1. ZnMnCrS4 [Imma]: DFT-r2SCAN d ln M/d ln V 0.43, bulk modulus −V(∂P/∂V) 89.2 GPa